Calculated properties

Ta at a Σ3(110) twist GB in bcc Mo, most stable site, one solute atom per 0.84 nm² by r²SCAN → distance from the Ta solute to the nearest Mo atom 2.76 Å, Bader charge of the Ta solute 0.61 e, Voronoi polyhedral volume of the Ta solute atom 16.5 Å³